Calculated properties

* HfTiSiGeO8 (I-4m2): SevenNet-l3i5 (machine-learned potential) elastic Debye temperature θD 587.5 K
* RbK2AuO (P4/mmm): PBEsol elastic Debye temperature θD 179.4 K
* BaSrTiSnO6 (Pmmm): rigid-ion Morse (force field) elastic Debye temperature θD 538.2 K
* BaPbSn2S4 (C2/m): PBEsol elastic Debye temperature θD 237.9 K